Simulation summary

We ran DD-PBE0 on HSE06 geometries on the (N$_{O}$–V$_{O}$) defect complex in rutile germanium oxide (charge 0, spin 1/2, about C2v symmetry, nucleus: Ge with 6 O at 1.87 to 1.92 Å, 5.33 Å from the atom with the most spin, mean of 4 alike) (remark: this charge is never the stable one; the isotropic part lacks core polarization) and found that its ⁷³Ge Fermi contact hyperfine interaction is -9.93 MHz and its anisotropic ⁷³Ge hyperfine coupling constant b (A∥ = a + 2b) is -0.11 MHz. When the (Bi$_{Ge}$–P$_{Ge}$) defect complex in germanium (at the measured lattice, charge +1, spin 1/2, about Cs symmetry, nucleus: Ge with 4 Ge at 2.44 to 2.45 Å, 10.46 Å from the atom with the most spin, mean of 2 alike) is calculated with DD-PBE0 on HSE06 geometries (remark: this charge is never the stable one; the isotropic part lacks core polarization), the ⁷³Ge Fermi contact hyperfine interaction is -12.0 MHz and the anisotropic ⁷³Ge hyperfine coupling constant b (A∥ = a + 2b) is -0.36 MHz. We ran PBEsol on HSE06 geometries on Ge on Al's site next to O on N's site in wurtzite AlN (space group P63mc) (charge -1, spin 1/2, about C1 symmetry, nucleus: Ge with 2 N at 1.98 to 2.02 Å, part of the defect and with the most spin) (remark: this charge is never the stable one; the isotropic part lacks core polarization) and found that its ⁷³Ge Fermi contact hyperfine interaction is -2.00 MHz and its anisotropic ⁷³Ge hyperfine coupling constant b (A∥ = a + 2b) is -17.8 MHz. We ran DFT-HSE06 on an Au$_{Si}$ center in zinc-blende Si$_{0.5}$Ge$_{0.5}$ (space group No. 216) (an ordered alloy, charge 0, spin 1/2, about Cs symmetry, nucleus: Ge with 3 Si at 2.35 to 2.43 Å and 1 Au at 2.47 Å, 3.9 Å from the atom with the most spin) (remark: not the lowest state that a search found; the ground state is unsure; sensitive to the k-mesh; rough, as it's sensitive to the k-mesh; the isotropic part lacks core polarization) and found that its ⁷³Ge Fermi contact hyperfine interaction is 25.1 MHz and its anisotropic ⁷³Ge hyperfine coupling constant b (A∥ = a + 2b) is 5.18 MHz.